According to r²SCAN+rVV10, rubidium indium diselenide (space group I4/mcm, #140) has a ΔE_f of -1.11 eV/atom.
At the DFT (r2SCAN) level, CaMg2 (space group Fd-3m) shows a ΔE_f of -0.13 eV/atom. Experimentally, CaMg2 (Laves phase, P63/mmc) has a formation enthalpy of -39.4 kJ/mol (298 K, acid solution calorimetry).
According to r²SCAN+U+rVV10, V2IClF4 (space group Pmma) has a ΔE_f of -2.43 eV/atom.
According to hybrid DFT (HSE06), RbAl3GeSb2 (space group Ama2, #40) has a ΔE_f of -0.23 eV/atom.
At the r²SCAN+U level, Pt2VO6 (space group P42/mnm) shows a ΔE_f of -1.34 eV/atom.
According to r²SCAN+rVV10, MgCdGe2As4 (space group I-4, #82) has a ΔE_f of -0.24 eV/atom.
According to r²SCAN+rVV10, CsW(O2)F5 (space group Cm, #8) has a ΔE_f of -2.57 eV/atom.
At the DFT (r2SCAN) level, Zn2Re2O9 (space group C2/m, #12) shows a ΔE_f of -1.65 eV/atom.
According to DFT (r2SCAN), Rb2Al4SnTe8 (space group C2, #5) has a ΔE_f of -0.71 eV/atom.
At the DFT (r2SCAN) level, Y6C2O2N (space group C2/m, #12) shows a ΔE_f of -1.78 eV/atom.
According to r²SCAN+rVV10, CaMgSn2S4 (space group R3m, #160) has a ΔE_f of -1.21 eV/atom.
At the DFT (r2SCAN) level, LaN (space group R3m) shows a ΔE_f of -1.53 eV/atom. Measurements on LaN (Fm-3m) find a formation enthalpy of -303 kJ/mol (298 K).
According to PBE0, Mg2Ti3O8 (space group P1, #1) has a ΔE_f of -3.11 eV/atom.
According to optB86b-vdW, Nb3WTe7Se (space group R3m, #160) has a ΔE_f of -0.37 eV/atom.
At the hybrid DFT (HSE06) level, Cu2Ti3Nb2O12 (space group P-1, #2) shows a ΔE_f of -2.57 eV/atom.
According to hybrid DFT (HSE06), ZnGaAlGeN4 (space group I-4, #82) has a ΔE_f of -0.62 eV/atom.
According to DFT (r2SCAN), cubic Laves phase YCo2 (no spin) has a ΔE_f of 0.08 eV/atom.
At the DFT-PBEsol level, V2WC3 (space group P6_3/mmc, #194) shows a ΔE_f of -0.43 eV/atom.
According to r²SCANh, Ca2Mg3ZnP4 (space group P-3m1) has a ΔE_f of -1.08 eV/atom.
According to hybrid DFT (HSE06), columbite titanium dioxide has a ΔE_f of -3.18 eV/atom. Experiment gives TiO2 (phase not stated) a formation enthalpy of -3.264 eV/atom (298 K).
At the hybrid DFT (HSE06) level, Na6Mg3As4S12 (space group F-43c, #219) (no spin) shows a ΔE_f of -0.75 eV/atom.
According to DFT (r2SCAN), platinum digermanide (space group Pnnm, #58) has a ΔE_f of -0.33 eV/atom.
According to DFT (r2SCAN), Ba2Pt2PbGe (space group P21) has a ΔE_f of -0.90 eV/atom.
According to r²SCAN+rVV10, Cs2GeSbOS3I (space group P2_1, #4) has a ΔE_f of -1.14 eV/atom.
According to DFT (r2SCAN), TiCoNi2H (space group P4/mmm, #123) has a ΔE_f of -0.26 eV/atom.
At the r²SCAN+rVV10 level, PtAuTe4 (space group P-3m1, #164) shows a ΔE_f of -0.23 eV/atom.
According to r²SCAN+rVV10, Li8InGa7Te16 (space group P2) has a ΔE_f of -0.70 eV/atom.
At the DFT (r2SCAN) level, Al4GeO8 (space group P42/nnm) shows a ΔE_f of -2.95 eV/atom.
According to HSE06+D3, Ga6Se5S4 (space group Pmmn, #59) has a ΔE_f of -0.70 eV/atom.
At the DFT-PBEsol level, TiSnF6 (space group C2, #5) shows a ΔE_f of -2.98 eV/atom.
At the DFT (r2SCAN) level, Be2Ge3O8 (space group P21/c) shows a ΔE_f of -2.10 eV/atom.
According to HSEsol, AgSi2P3 (space group Cmc21) has a ΔE_f of -0.16 eV/atom.